Mg4SnPbO8 (F-43m, #216), neutral vacancy on the Mg sublattice (VMg), 28-atom cell
functional: PBE
total spin magnetic moment of the cell: 2 μ_B
maximum atom-resolved spin moment: 0.359 μ_B

monoclinic Li2ZrO3 (C2/c), Pb substituting for Li (site 2 of 2), 1 in 12
functional: PBEsol
total spin magnetic moment of the cell: 1 μ_B
maximum atom-resolved spin moment: 0.347 μ_B